Simulation summary

r2SCAN run on V4Mo3Tc (space group I4/mmm), (112) surface finished: γ_surf = 3.27 J/m²
r2SCAN run on Si2As2H7 (space group P-1) finished: compression modulus = 5 GPa